[r2SCAN on r2SCAN+rVV10 geometries] adsorbate-free Mo (110) facet, Br atom (bonded to 3 Mo of the surface) of reacted HBr (split into Br (on Mo) and H (on Mo)), coverage 0.89 per nm² (remark: other products may be lower): Bader charge of Br (ground state) = -0.56 e, Bader charge of Br (with the core hole, counting its charge) = -0.07 e, adsorbate's gain of Bader electrons with the core hole (which overstates the charge transfer) = 0.52
[r2SCAN on r2SCAN+rVV10 geometries] hydroxylated α-Al2O3(0001), with 15.3 bridging OH per nm², Br atom (in Br3Hf; bonded to Hf; accepting an H bond from O; Br-Hf 2.61 Å) of the adsorbed product of the step O-H* + HfBr4 → O-HfBr3* + HBr, coverage 0.73 per nm² (remark: the product may have lower forms): Bader charge of Br (ground state) = -0.67 e, Bader charge of Br (with the core hole, counting its charge) = 0.08 e, adsorbate's gain of Bader electrons with the core hole (which overstates the charge transfer) = 0.18
[r2SCAN on r2SCAN+rVV10 geometries] α-cristobalite SiO2(101) with 2.4 OSiMe3 and 2.4 OH per nm², Br atom (bonded to Hf; accepting an H bond from O; one of 4 alike) of intact adsorbed HfBr4, coverage 0.61 per nm² (remark: one of several forms of this termination): Bader charge of Br (ground state) = -0.60 e, Bader charge of Br (with the core hole, counting its charge) = 0.08 e, adsorbate's gain of Bader electrons with the core hole (which overstates the charge transfer) = 0.14, range of the initial-state Br 3d5/2 shifts over the like atoms (highest less lowest) = 0.42 eV
[r2SCAN on r2SCAN+rVV10 geometries] hydroxylated m-ZrO₂(1̄11) slab with 4.5 bridge-bonded OH per nm² of surface, Br atom (bonded to Zr of the surface; accepting 2 H bonds from O) of reacted HBr (split into Br (on Zr) and H (on O)), coverage 0.75 per nm² (remark: other products may be lower): Bader charge of Br (ground state) = -0.72 e, Bader charge of Br (with the core hole, counting its charge) = 0.04 e, adsorbate's gain of Bader electrons with the core hole (which overstates the charge transfer) = 0.24